gas-phase proton-transfer reaction Sn(CH₃)₂F₂ + HF → Sn(CH₃)F₃ + CH₄ by transition-state theory with Eckart tunneling on CCSD(T)//ωB97X-D3(BJ) (remark: the same calculation in ωB97M-V missed its lab check on rates; its basis overbinds saddles with such heavy atoms, so the barrier is probably too low) → log₁₀ of the rate coefficient in cm³ molecule⁻¹ s⁻¹ at 100 °C in the high-pressure limit -27.8, log₁₀ of the rate coefficient in cm³ molecule⁻¹ s⁻¹ at 200 °C in the high-pressure limit -24.7, log₁₀ of the rate coefficient in cm³ molecule⁻¹ s⁻¹ at 300 °C in the high-pressure limit -22.7, log₁₀ of the rate coefficient in cm³ molecule⁻¹ s⁻¹ at 400 °C in the high-pressure limit -21.2
low-cristobalite SiO₂(101) carrying 4.9 single (Q³) SiOH groups per 100 Å², reaction O-InEt2* + H2O → O-InEt(OH)* + C2H6 (co-reactant's ligand exchange; following O-H* + InEt3 → O-InEt2* + C2H6; the grafted In is bonded to one O and one OH of the surface), periodic cell with a 1.63 nm² cross section by HSE06-D3(BJ)//r²SCAN+rVV10 (remark: not checked against measurements) → reaction energy with reactants and products at infinite separation -0.36 eV, reaction energy from separated reactants to separated products at the most favorable site found -0.86 eV, reaction energy ΔEr before product desorption, referenced to the separated reactants -0.66 eV, desorption energy of the gaseous byproduct 0.30 eV
anatase-structured TiO₂–HfO₂ ordered as a (001) superlattice, 5 and 1 cation planes in turn, stress-free, space group C2, the ideal anatase cell's axes a ≤ b, single domain at 0 K and fixed strain by r²SCAN+rVV10 with PBEsol's Born charges and ε∞ (remark: this method missed its lab check; functionals disagree on whether it's polar) → lowest principal static dielectric constant 22.0, middle eigenvalue of the static dielectric tensor 164, highest principal value of the static permittivity tensor 184
wurtzite aluminium nitride (P6₃mc, No. 186), Ca_Al-C_N complex, charge +1, spin 1/2, about Cs symmetry, nucleus: Al with 3 N at 1.87 Å and 1 C at 1.97 Å, 3.3 Å from the atom with the most spin by DD-PBE0 on HSE06 geometries (remark: this charge is never the stable one; the isotropic part lacks core polarization) → isotropic ²⁷Al HFCC 5.69 MHz, ²⁷Al anisotropic hyperfine constant b (A∥ = a + 2b) -1.25 MHz
the aqueous reaction Br2 + GeH2(SiH3)2 → SiH3Br + GeH2Br(SiH3), undissociated molecules at 1 mol/L in pure water, no explicit solvent by PBE0-D3(BJ)/SMD//B3LYP-D4 (remark: checked against only a few measurements) → ΔG of reaction (25 °C) -245.6 kJ/mol
elementary step CH₃CCHCCH₃* → CH₃CCHCCH₂* + H* at the Co/Si-terminated (110) surface of CoSi₂ by harmonic transition-state theory on rev-vdW-DF2 (remark: this method missed its lab check on barriers) → lg(k_fwd/s⁻¹) at 200 °C 2.9, lg(k_fwd/s⁻¹) at 300 °C 4.6, lg(k_fwd/s⁻¹) at 400 °C 5.8, 300 °C reverse rate constant per site at unit coverages, log10(k/s⁻¹) 7.1
reaction Al(hfac)(CH3)* → Al(CH3)* + hfac* on Al/Cu-terminated θ-CuAl2(101), hfac: hexafluoroacetylacetonate by rev-vdW-DF2 (remark: the saddle has no imaginary mode on a rigid slab) → length of the breaking Al-O bond in the transition state 3.24 Å, total net Bader charge of the adsorbed species in the TS geometry -1.80 e, ZPE correction to the forward barrier -0.05 eV
diamond-cubic germanium, Hᵢ-Sn_Ge complex, at the measured lattice, charge 0, spin 1/2, about C3v symmetry, nucleus: Ge with 4 Ge at 2.45 Å, 4.11 Å from the atom with the most spin, mean of 3 alike by DD-PBE0 on HSE06 geometries (remark: this charge is never the stable one; sensitive to the k-mesh; rough, as it's sensitive to the k-mesh; the isotropic part lacks core polarization) → isotropic hyperfine coupling A_iso of the ⁷³Ge nucleus -8.14 MHz, b(⁷³Ge) (hyperfine tensor with A∥ = a + 2b) -1.09 MHz